Compound & System & Theory & Remark & Result \\
\hline
Ti in place of Si at the Σ3 (112)[1$\bar{1}$0] symmetric tilt boundary of CaF2-structure CoSi$_2$ & substituting on the most compressed Si site, one solute atom per 1.04 nm² & r2SCAN & not checked against measurements & segregation energy E$_{seg}$ (zero: solute substituting in bulk CoSi$_2$, negative: bound) -0.18 eV \\
substitutional C at a Si site of the coincidence interface joining Si-terminated CoSi$_2$(111) to body-centred cubic Ta(110) & substituting on the most compressed Si site, one solute atom per 1.22 nm², matched at 5:8 surface cells, rotated by 24.7°, Ta strained by 0.5% and -1.5% & r2SCAN & not checked against measurements; an idealized interface, with no sites tried inside the Ta & segregation energy E$_{seg}$ (zero: solute substituting in bulk CoSi$_2$, negative: bound) -0.51 eV \\
substitution of Si by Ag at the coincidence interface formed by the Si-terminated (111) surface of CoSi$_2$ and the Ta-terminated (0001) surface of WC-type TaN & one solute atom per 0.86 nm², matched at 7:12 surface cells, rotated by 10.9°, TaN strained by -2.2% and -2.2% & PBEsol & not checked against measurements; an idealized interface, with no sites tried inside the TaN & impurity segregation energy at the most favourable site with respect to a substitutional lattice site in bulk CoSi$_2$ (negative = exothermic) -0.84 eV \\